NiGe/BeTe(110) metal-semiconductor junction by DFT (r2SCAN) -> interfacial energy 1.39 J m-2
P21/m HfSe3(001) on Pmc21 AlGaN2(100) [wurtzite (11-20)] by r²SCAN+rVV10 -> interfacial work of separation 0.384 J m-2, shortest nearest-neighbour distance across the interface 2.88 Å, interface dipole Δ -0.704 eV
V5B6(010) surface (#65) by DFT (r2SCAN) -> specific surface energy 3.95 J m-2
Hg0.6875Zn0.1875Cd0.125S0.0625Te0.9375/Hg0.375Cd0.625S0.3125Te0.6875 heterojunction, coherently strained to (110)-oriented CdTe by HSE06 + SOC -> conduction band offset of Hg0.375Cd0.625S0.3125Te0.6875 with respect to Hg0.6875Zn0.1875Cd0.125S0.0625Te0.9375 0.0507 eV, valence band offset of Hg0.6875Zn0.1875Cd0.125S0.0625Te0.9375 with respect to Hg0.375Cd0.625S0.3125Te0.6875 0.231 eV, calculated bandgap of Hg0.6875Zn0.1875Cd0.125S0.0625Te0.9375 0.0647 eV, calculated bandgap of Hg0.375Cd0.625S0.3125Te0.6875 0.347 eV
cubic BaSnO3(110) on orthorhombic La2TiO5(100) by r²SCAN+rVV10 with HSE06 band edges -> valence band offset of BaSnO3 with respect to La2TiO5 0.176 eV, conduction band offset of BaSnO3 with respect to La2TiO5 -2.33 eV
cubic KCl(100) on hexagonal Ba4Ta2O9(10-12) by r²SCAN+rVV10 with HSE06 band edges -> valence band offset of KCl with respect to Ba4Ta2O9 -1.55 eV, conduction band offset of KCl with respect to Ba4Ta2O9 -0.559 eV
MgAl2Te4 (Fd-3m) by r²SCAN+rVV10 -> volume 28.7 Å3/atom
P21/c La2Si2O7(011) on F-43m ZnSe(110) by r²SCAN+rVV10 with HSE06 band edges -> valence band offset of La2Si2O7 with respect to ZnSe -1.99 eV, conduction band offset of La2Si2O7 with respect to ZnSe 2.62 eV